| Formula | Symmetry | System | Functional | Remark | Result |
|---|---|---|---|---|---|
| reaction H2* → 2 H* on Ru(0001) precovered with 1.9 PhEt per nm² | - | 1.59 nm² cell, PhEt: ethylbenzene | optB88-vdW//rev-vdW-DF2 | the same calculation in rev-vdW-DF2 missed its lab check on clean surfaces' barriers; an adsorbed state may be short-lived | E_a from the adsorbed reactant 0.09 eV |
| decomposition of adsorbed CH2C(C)CH2 to adsorbed CH2CCH2 and adsorbed atomic carbon over the Mo/N-terminated (001) surface of β-Mo2N | - | - | r2SCAN+rVV10//rev-vdW-DF2 | not checked against measurements | reaction energy for separately adsorbed reactants and products -0.33 eV |
| [001] symmetric tilt GB Σ13(510) of bcc-Fe | - | - | PBEsol | the same calculation in r2SCAN missed its lab check | grain boundary energy 1.621 J/m^2 |
| C in bcc Mo at the Σ = 3 symmetric tilt boundary, GB plane (111), rotation axis [1-10] | - | substituting on the most compressed Mo site, one solute atom per 0.69 nm² | r2SCAN | this method missed its lab check | solute segregation energy, referenced to an interstitial site in bulk Mo (negative values favour segregation) -1.14 eV |
| Al3O3N in non-crystalline form | - | one He atom, at one cell's bottleneck, in a ring of 4 Al, 1 N and 3 O atoms, centred 1.7 Å from the nearest atom of the undisturbed glass, closest contact He to Al 1.87 Å | r2SCAN+rVV10 | a learned potential made the glass | hopping distance for the barrier crossing 2.8 Å; Δr_max of the glass atoms (initial to final state of the jump) 0.2 Å; diffusion barrier of that individual hop from its less stable site, with coarser settings 0.25 eV; hopping barrier for that one jump from its deeper minimum, using coarser settings 1.39 eV |
| ZnGaInO4 | P2/m, monoclinic | Hf-Al pair (Hf_In–Al_Ga), Ga and Zn ordered in rows, charge +1, on the In site with 6 O at 2.17 to 2.23 Å, atom: Hf with 7 O at 2.07 to 2.34 Å, part of the defect | PBEsol ΔSCF on r2SCAN geometries | such values missed their lab check, which had only other elements; the frozen core may make Hf's shifts 10 to 20% too large | Hf 4f core-level shift with respect to Hf_Ga in the +1 charge state 0.36 eV |
| 180° DW on (31-40) in wurtzite-type GaN | - | an IDB* with a kink every 3½ cells, whose step moves those kinks, at -4% biaxial strain across the polar axis | HSE06 on r2SCAN+rVV10 geometries | not checked against measurements; small changes of the gap are unreliable | theoretical E_g (of a single domain, on the supercell's k-mesh) 3.33 eV; theoretical E_g (with the walls, on the supercell's k-mesh) 3.44 eV; valence-band offset relative to a single domain -0.03 eV; conduction-band edge shift relative to a single domain 0.08 eV |
| CuAu-ordered GaAlAs₂ | P4̄m2, no. 115 | Bi substituting for Al, ordered phase of the alloy | HSE06 | - | nearest-neighbour distance d_NN of Bi (neighbour: As), charge +2 2.66 Å; displacement of Bi from the lattice site in charge state +2 0.02 Å; nearest-neighbour distance d_NN of Bi (neighbour: As), charge +1 2.72 Å; displacement of Bi from the lattice site in charge state +1 0.01 Å; nearest-neighbour distance d_NN of Bi (neighbour: As), charge 0 2.77 Å; displacement of Bi from the lattice site in charge state 0 0.06 Å |
| gas-phase dissociation InMe(OEt)⁺ → In(OEt) + CH3⁺ | - | - | ωB97M-V//ωB97X-D3(BJ) | not checked against measurements | dissociation energy (T = 0 K) 4.01 eV |
| interstitial O in amorphous Ga-Zn-O with an Ga/Zn atomic ratio of 5/1 | - | at a site where it rests at charge 0 as a peroxide ion, with O bonded to Ga at 1.88 Å, Zn at 2.33 Å, and O bonded to Ga at 1.96 Å, Zn at 2.05 Å | HSE06 (relaxed in HSE06) | a learned potential made the glass; not checked against measurements, and a related check on crystals missed; one site in one model | E_c − ε(0/−1) 0.86 eV; E_c − ε(−1/−2) 1.80 eV; ε(0/−2) − E_v 2.08 eV; ε(0/−1) − E_v 2.55 eV; ε(−1/−2) − E_v 1.61 eV |
| InP (F-43m) with S on 6.25% of the P sites (1.2×10²¹ cm⁻³) | - | periodic array of neutral dopants, at the undoped r2SCAN+rVV10 lattice, no spin-orbit coupling | TASK on r2SCAN geometries | not checked against measurements; the band is ill-defined at some k-points; the sampled k-points may miss some valleys | Fermi level position above the CBM 0.871 eV |
| heavily N-doped 4H-SiC (P6_3mc) with 2.08% substitution on the Si sublattice (1.0×10²¹ cm⁻³) | - | periodic array of neutral dopants, site beside 4 C (hexagonal), at the undoped r2SCAN lattice, site symmetry 3m, no spin-orbit coupling | HSE06 on r2SCAN geometries | not checked against measurements; another form is close in energy, and other methods may prefer it | N contribution to the conduction band minimum 1.4 %; difference in conduction band edge energy between spin channels (minority minus majority) 0.015 eV |